DFT results

Within RPBE//rev-vdW-DF2, the reaction Ru(cymene)(chd)* + O* → Ru(cymene)* + cyclo[CH(O)CH2CH2CHCHCH]* on Ru(0001) (chd: 1,3-cyclohexadiene, cymene: p-cymene) (remark: the path may rise further; the barrier may be too low, as DFT didn't follow the whole path; only an estimate, as no saddle converged) is found to have an ETS − EIS, with the reactants adsorbed separately as the initial state of 2.15 eV.

Within r2SCAN+rVV10//rev-vdW-DF2, the reaction N2H4* + F* → NH2NH* + HF* on Ir(211) (remark: the same calculation in rev-vdW-DF2 missed its lab check; the top lies below the separated reactants or products) is found to have an ETS − EIS, with the reactants adsorbed separately as the initial state of 0.40 eV.

the surface reaction CH3C(C)CH3(ads) + O(ads) → CH3C(C)CH2(ads) + OH(ads) on Mo(110) was studied in r2SCAN+rVV10//rev-vdW-DF2 (remark: the same calculation in rev-vdW-DF2 missed its lab check), where its ETS − EIS, with the reactants adsorbed separately as the initial state equals 1.26 eV.

Within r2SCAN+rVV10//rev-vdW-DF2, the reaction TiCpCl3* + Al* → TiCpCl2* + AlCl* on Al-terminated γ-TiAl(110) (remark: the same calculation in rev-vdW-DF2 missed its lab check; the energy of spin polarization is rev-vdW-DF2's; the slab's lower magnetic state isn't used) is found to have an ETS − EIS, with the reactants adsorbed separately as the initial state of 0.23 eV.

Within r2SCAN+rVV10//rev-vdW-DF2, the reaction Rh(MeCp)* + O* → Rh* + cyclo[C(CH3)(O)CHCHCHCH]* on Rh(111) (remark: the same calculation in rev-vdW-DF2 missed its lab check; the saddle is only one stage's, and another may be higher; a much lower path may exist; DFT didn't follow the whole path; the slab's lower magnetic state isn't used) is found to have an ETS − EIS, with the reactants adsorbed separately as the initial state of 2.19 eV.